Simulation summary

compound, space group, case, functional, remark, result
pristine MgO (100) facet, -, "intact adsorbed NH3, at a coverage of 0.71/nm²", r2SCAN on r2SCAN+rVV10 geometries, -, vacuum-level shift upon adsorption (vs. the adsorbate-free surface) -0.49 eV
the gas-phase reaction Al(C2H5)F2 → AlHF2 + C2H4, -, -, transition-state theory on ωB97M-V//PBE0-D3(BJ) with Lindemann falloff, this method missed its lab check on main-group rates, log10 of the pressure-dependent rate constant in s⁻¹ at 300 °C and 100 Pa of N2 -3.0
H atom elimination from GeH(NH2) upon gas-phase electron capture to leave the Ge(NH2)⁻ anion, -, -, PBE0-D3(BJ)//ωB97X-D3(BJ), not checked against measurements, thermochemical onset at 0 K 2.54 eV
underdense amorphous InGaZnO4 of density 5.53 g/cm³, -, "In atom (neighbours O at 2.07, 2.14, 2.32 and 2.52 Å; H at 1.69 Å; nearest metal Zn at 3.17 Å; 1.69 Å from the defect) at an O vacancy holding two H (charge 0; as two H on metals; the missing O was bonded to 2 In and 2 Zn; nearest metals In at 2.0 Å, Zn at 2.2 Å, In at 2.3 Å, Zn at 2.5 Å and Zn at 3.5 Å)", r2SCAN ΔSCF, not checked against measurements; a learned potential made the glass, core-electron binding energy shift ΔCEBE of In 3d from the In mean in the defect-free film -0.02 eV
gaseous IrS3⁻, -, "triplet, anion of: iridium trisulfide", ωB97X-D3(BJ), -, Hirshfeld charge of the iridium atom 0.01 e; q_Hirshfeld per S atom -0.34 e; Hirshfeld spin density on Ir 0.80; Hirshfeld Nα − Nβ for each S atom 0.40
PF2 adsorbed on the Co/Si-terminated CoSi(100) surface, -, -, rev-vdW-DF2, -, "shortest P-Co distance (adsorbate P, surface Co) 2.07 Å; shortest P-Si distance (adsorbate P, surface Si) 2.25 Å; intra-adsorbate F–P bond length 1.60 Å"
alpha-SnO, P4/nmm, Mo on Sn's site, r2SCAN+rVV10, the spin is unsure, N_unpaired (q = +1) 3; N_unpaired (q = 0) 4; Mo local moment for q = +1 (PAW sphere) 2.35 μB; Mo local moment for q = 0 (PAW sphere) 2.92 μB
interstitial H in amorphous In-Ga-Zn oxide (In:Ga:Zn = 2:3:1), -, "charge -1, with H bonded to In at 1.79 Å, Ga at 1.83 Å, and 2.33 Å from the nearest O", r²SCAN, a learned potential made the glass; this method's wavenumbers just missed their lab check, frequency of the highest harmonic H mode 1671 1/cm; H Bader charge -0.43 e
"H-terminated Si(100)-(2×1), one H per surface dimer atom", -, "reaction Si-H* + Ru(cymene)(chd) → Si-Ru(cymene)(chd·H)* (Ru(cymene)(chd) = (1,3-cyclohexadiene)(p-cymene)ruthenium), 1.18 nm² slab cell, gas phase at 10 Pa", transition-state theory on HSE06-D3(BJ)//r2SCAN+rVV10, "r2SCAN+rVV10 missed its lab check on sticking probabilities; a lower path may exist; crowded by its periodic images; the path runs on past a lower product; the product can fall back, so it assumes a further step that takes 1 s; the saddle covers only part of the step; with estimated vibrations", "log10 of the net turnover frequency in s⁻¹ at 150 °C, neglecting competing reactions -10.2; log10 of the net turnover frequency in s⁻¹ at 250 °C, neglecting competing reactions -8.4; log10 of the net turnover frequency in s⁻¹ at 350 °C, neglecting competing reactions -7.3; log10 of the net turnover frequency in s⁻¹ at 450 °C, neglecting competing reactions -7.5"
bare monoclinic ZrO2(-111), -, "ordered monolayer of the thiol C6H6S (R-SH → RS* + H*, R = phenyl, H* on a surface anion), 4.51 molecules per nm², 2 per cell", optB88-vdW on rev-vdW-DF2 geometries, "this kind of calculation missed its lab check; such changes were mostly too negative; protons moved, so the layer isn't quite the equation's product", "work function change upon coating (vacuum level shift, no band bending) -1.00 eV"
Ag substituted at the Zr position in non-crystalline Cu50Zr50, -, mean value over the sites sampled, PBEsol on r2SCAN geometries, the same calculation in r2SCAN missed its lab check; a learned potential made the glass; only 1 site gave a value; sites were chosen for an easy hop of the host's atom, "ΔEa vs Zr self-diffusion, vacancy hop (barrier difference − binding) 0.56 eV"
a-Si3N4 with 4.3 NH2/nm² and 4.3 NH/nm², -, "bis(tert-butylimido)bis(dimethylamido)molybdenum adsorbed on a full inhibitor layer of acetylacetone (enol) (bound by Hacac + NH2* → C5H7O2* + NH3; 3.4 per nm²), less one molecule per cell,, 1.16 nm² supercell", transition-state theory on ωB97M-V//r2SCAN+rVV10, not checked against measurements; crowded by its periodic images; one patch of a glass that a learned potential made; the slab has a lower form; with estimated vibrations, Arrhenius activation energy for molecular desorption (250 °C) 0.89 eV; log10 k_des (k_des in s⁻¹) for desorption of the intact molecule at 150 °C 9.1; log10 k_des (k_des in s⁻¹) for desorption of the intact molecule at 250 °C 11.1; log10 k_des (k_des in s⁻¹) for desorption of the intact molecule at 350 °C 12.5
"monoclinic P21/c phase of Hf0.5Zr0.5O2 with 6.25 cat.% Sc, a compensating O-vacancy site fraction of 1.56% and an uncompensated one of 3.12%", -, "cell and ions relaxed to zero stress, single Hf15Zr15Sc2O61 SQS cell", r²SCAN, not checked against measurements, "mean static k value at fixed strain 18.6; average high-frequency dielectric constant ε∞ 4.99; minimum principal static dielectric constant (clamped, constant strain) 15.7; intermediate principal low-frequency dielectric constant at constant strain, ionic plus electronic 19.3; largest principal static εr at constant strain 20.8"
AgCa, #63, a < c < b, PBEsol + Boltzmann transport with electron-phonon scattering, the same calculation in r2SCAN missed its lab check on Hall coefficients for a constant mean free path, low-field Hall coefficient R0 for H ∥ a at T = 295 K -0.774 ×10⁻¹⁰ m³/C; ordinary low-field Hall coefficient RH for B ∥ b at 295 K (negative for electrons) -0.181 ×10⁻¹⁰ m³/C; initial slope dρ_H/dB of the ordinary Hall resistivity at 295 K for B ∥ c (negative if electron-like) -1.19 ×10⁻¹⁰ m³/C; direction-averaged ordinary low-field Hall coefficient RH at 295 K (negative for electrons) -0.715 ×10⁻¹⁰ m³/C; lattice-scattering-limited Hall mobility at 295 K based on averages over directions 7.0 cm²/(V s)
"loss of one H atom from adsorbed CH2CH2OH to the Ir(111) surface, leaving CHCH2OH* and H*", -, -, harmonic transition-state theory on optB88-vdW//rev-vdW-DF2, the same calculation in rev-vdW-DF2 missed its lab check on barriers, "log10(kf/s⁻¹) at 200 °C 8.2; log10(kf/s⁻¹) at 300 °C 9.0; log10(kf/s⁻¹) at 400 °C 9.6; log10(k_rev/s⁻¹) at 300 °C, per site at unit coverages 7.5"
amorphous In-Ga oxide (In:Ga = 1:1), -, "H atom (neighbours In at 1.77 Å (which has 4 O); nearest O at 2.58 and 2.85 Å) at interstitial H (charge -1; as H on metal; nearest metals In at 1.8 Å, Ga at 2.7 Å, In at 2.8 Å, Ga at 2.9 Å and Ga at 3.1 Å)", r²SCAN, "such values missed their lab check, which had only other elements; a learned potential made the glass; usually not the lowest form at this charge", nuclear quadrupole coupling constant C_Q of ²H 0.052 MHz; electric field gradient asymmetry parameter 0.04
SiH2Cl2 adsorbed on Si-terminated TiSi(210) (axes b < c < a), -, -, rev-vdW-DF2, -, "shortest Cl-Ti distance (adsorbate Cl, surface Ti) 2.48 Å; shortest Si-Ti distance (adsorbate Si, surface Ti) 2.51 Å; shortest H-Ti distance (adsorbate H, surface Ti) 1.82 Å; longest Cl-Si bond length in the adsorbate 2.29 Å; longest Si-H bond length in the adsorbate 1.69 Å"
"HfN/AlN/HfN stack in short circuit ((0001)-oriented wurtzite film, N-terminated (111) electrodes)", -, "8 cation layers, mismatch taken up by straining the rock-salt HfN, abrupt interfaces, no domain walls", PBEsol on r2SCAN+rVV10 geometries, not checked against measurements, Ez in the film (+z along the out-of-plane polarization) 9.0 MV/cm
Pca2_1 Hf0.5Zr0.5O2(001) ferroelectric capacitor with Mo(001) electrodes under short-circuit boundary conditions, -, "8 cation monolayers, no alloy disorder, single-domain state, abrupt contacts to bcc Mo strained onto the film, P defined relative to centrosymmetric cubic fluorite", LDA on r2SCAN+rVV10 geometries, the same calculation in r2SCAN+rVV10 missed its lab check; the electrode is strained by up to 5.6%; includes any change in the interface's bonding, ΔΦB for electrons (P away from electrode − P toward electrode) -0.25 eV
4H-SiC, P63mc, "W on C's site, 4H polytype, hexagonal (h) C site, neutral, W relaxed off the site, like an interstitial beside a vacancy, 1e20 defects/cm³, averaged over directions", HSE06 (partly with r2SCAN force constants) + T-matrix and Boltzmann transport, "the same calculation in r2SCAN missed its lab check; from a small supercell, whose images affect the defect strongly", "phonon thermal conductivity at 300 K with the defect's mass mismatch but unchanged force constants 138 W/(m·K); κL (300 K, defect IFC perturbation only) 230 W/(m·K)"
bare Cu(111), -, "Ru atom (in C8H8O2Ru; bonded to 6 C, and to 3 Cu of the surface) of reacted tricarbonyl(1,3-cyclohexadiene)ruthenium (split into C8H8O2Ru (on Cu) and CO (on Cu)), coverage 1.14 per nm²", r2SCAN ΔSCF on r2SCAN+rVV10 geometries, not checked against measurements; other products may be lower; less sure for a transition metal in a compound, "core-level Ru 3d5/2 binding-energy shift (relative to Ru bonded to 7 C in gaseous Ru(chd)(CO)3, after adding the adsorbate-free surface's work function) -2.06 eV; initial-state part of the Ru 3d5/2 shift (relative to Ru bonded to 7 C in gaseous Ru(chd)(CO)3, after adding the adsorbate-free surface's work function) 0.35 eV; final-state (screening) part of the Ru 3d5/2 shift (relative to Ru bonded to 7 C in gaseous Ru(chd)(CO)3, after adding the adsorbate-free surface's work function) -2.41 eV"
alpha-quartz SiO2, -, "Si-site Zr, in the q = 0 charge state", r²SCAN, such values missed their lab check, "average change in oxygen 1s binding energy from its perfect-crystal value for 4 atoms 1.9 Å from the defect center (initial-state approximation) -0.40 eV; initial-state ΔBE(O 1s) vs. defect-free crystal (single atom at r = 3.4 Å from defect center) 0.18 eV; oxygen 1s initial-state core-level shift (CLS) in binding energy with respect to the pristine crystal, for the one atom with the lower value among 2 inequivalent types 3.5 Å from the center of the defect 0.09 eV; O 1s BE(defective) − BE(pristine), initial state only, single atom, higher-valued of 2 kinds of site at 3.5 Å from the defect centre 0.17 eV; initial-state O 1s core-level binding energy shift relative to the pristine crystal, averaged over 2 atoms at 3.6 Å from the defect center (lower value of 2 inequivalent site types at that distance) -0.02 eV; O 1s BE(defective) − BE(pristine), initial state only, single atom, higher-valued of 2 kinds of site at 3.6 Å from the defect centre 0.07 eV"
clean (0001) surface of ruthenium, -, "tricarbonyl(trimethylenemethane)ruthenium adsorbed on a full inhibitor layer of trichloro(propyl)silane (bound by Si(nPr)Cl3 → SiC3H7Cl* + 2 Cl*; 1.3 per nm²), less one molecule per cell,, 1.57 nm² supercell", transition-state theory on r2SCAN+rVV10, not checked against measurements; with estimated vibrations, Arrhenius activation energy for molecular desorption (250 °C) 3.83 eV; log10 of the pre-exponential factor for molecular desorption in s⁻¹ at 250 °C 18.2; log10 k_des (k_des in s⁻¹) for desorption of the intact molecule at 150 °C -27.4; log10 k_des (k_des in s⁻¹) for desorption of the intact molecule at 250 °C -18.7; log10 k_des (k_des in s⁻¹) for desorption of the intact molecule at 350 °C -12.8
Rh, Fm-3m, "free-standing 0.66 nm thick (111) film, 3 atomic layers, with 8 H atoms/nm² adsorbed in an ordered layer on the top face", PBEsol on rescaled r2SCAN geometries, functionals differ widely on its moments, maximum atomic magnetic moment 0.00 μB
an N vacancy near the interface of Si4O5N2 on Si(001), -, "0.1 Å into the amorphous Si4O5N2 from interface 2, at a site bonded to 3 Si", HSE06, one site in one model; the defect moves or rebonds away from this site, total spin magnetic moment (q = +1) 0.00 μB; shortest Si–Si internuclear distance across the vacancy with defect charge q = +1 3.08 Å
SiH3Cl adsorbed on Si-terminated MnP-type RhSi(011) (axes b < a < c), -, -, optB88-vdW//rev-vdW-DF2, "the same calculation in rev-vdW-DF2 missed its lab check; some starts fell apart, so it may be short-lived", "E_ads (negative if bound) -0.55 eV; formation energy taking SiH4(g), HCl(g) and H2(g) as reference states -1.34 eV"
rutile TiO2 codoped with 1 Ba_Ti and 2 F_O per 16 f.u., -, "minimum-energy configuration among those tried, relaxed to σ = 0, SG P1, ideal rutile axes a ≤ b, one domain, 0 K, constant strain", LDA, "the same calculation in r2SCAN+rVV10 missed its lab check; the rutile cell is partly reconstructed; the rutile cell can't hold a distortion that may lower it; the cell is polar, so this may be a frozen ferroelectric's response; undoped rutile TiO2 comes out much too soft", "large-signal εr (E ∥ c, ±1 MV/cm) 288; P_ind (1 MV/cm, c axis, stiffer polarity) 17.77 μC cm⁻²; energy-storage density W at E = 1 MV/cm (E ∥ c, stiffer polarity) 8.09 J/cm³; polarization change ΔP from 0 to 1 MV/cm along the softer of the ±c directions 33.00 μC cm⁻²; volumetric energy density stored on charging to 1 MV/cm along c with the softer bias polarity 20.41 J/cm³"
gaseous triethoxyborane (B(OEt)3), -, "B atom (bonded to 3 O), free molecule", PBEsol ΔSCF on r2SCAN+rVV10 geometries, -, "B 1s binding energy (referenced to the vacuum level, calibrated to one measured line) 197.61 eV; B 1s CLS relative to B coordinated to 3 Cl in an isolated BCl3 molecule -2.37 eV"
"hydroxylated wurtzite ZnO(0001), with 5.6 bridging OH per nm², after replacing 3.7 OH per nm² by Cl", -, "reaction OH(surface) + 1/2 Cl2(g) → Cl(surface) + 1/2 O2(g) + 1/2 H2(g), 1.08 nm² cell", RPBE//r2SCAN+rVV10, not checked against measurements; the polar slab has an unscreened field, mean reaction energy between zero coverage and this coverage 0.46 eV
zinc-blende GeSi, F-43m, "Re on Ge's site, ordered model, charge -1, no free-carrier scattering, 1e20 defects/cm³", r2SCAN + T-matrix and Boltzmann transport, "this method missed its lab check on dopants that give free carriers; the real, disordered material conducts heat much less well", mean phonon relaxation rate due to defect scattering at 0.5 THz 0.031 ns⁻¹; mean phonon relaxation rate due to defect scattering at 1 THz 0.57 ns⁻¹; mean phonon relaxation rate due to defect scattering at 1.5 THz 4.1 ns⁻¹; mean phonon relaxation rate due to defect scattering at 2 THz 34 ns⁻¹; mean phonon relaxation rate due to defect scattering at 3 THz 78 ns⁻¹; mean phonon relaxation rate due to defect scattering at 4 THz 42 ns⁻¹
interstitial H in a non-crystalline In-Ga-Zn mixed oxide (In:Ga:Zn = 1:3:6 by moles of metal), -, mean across sites, HSE06, a learned potential made the glass; not checked against measurements; only 16 of 32 sites gave a value; a larger cell would probably lower r2SCAN's barrier at some sites, "ΔE‡ of the lowest-barrier hop from H on metal to hydroxyl, defect charge -1 1.25 eV"
Si2ON2, Cmc21, interstitial Cr, HSE06, a lower state may be missing; less sure for a partly filled d or f shell; the host's gap may be too narrow; this method missed its lab check, trap level Et − Ev (2+/+) 2.15 eV; trap depth Ec − Et (2+/+) 4.45 eV; trap level Et − Ev (+/-) 5.16 eV; trap depth Ec − Et (+/-) 1.43 eV; trap level Et − Ev (-/3-) 6.20 eV; trap depth Ec − Et (-/3-) 0.40 eV